| compound | case | method | remark | Hf 4f7/2 relative binding energy (substrate line set to zero) [eV] | initial-state contribution to the Hf 4f7/2 core-level shift relative to the substrate peak [eV] | core-hole screening contribution to the Hf 4f7/2 BE shift relative to the substrate signal [eV] |
|---|---|---|---|---|---|---|
| amorphous HfO₂ with 6.7 F atoms/nm² | surface Hf atom (bonded to 7 O, and to F of the adsorbate; 3.8 Å below the adsorbate-free surface's top heavy atom) beside intact adsorbed BF3, adsorbed at an areal density of 0.84/nm² | r2SCAN ΔSCF on r2SCAN+rVV10 geometries | its lab check passed, but had no case like this; one small patch, and a learned potential made the glass; the surface is metastable, as it has a lower form; less sure for a transition metal in a compound | 0.70 | 0.67 | 0.03 |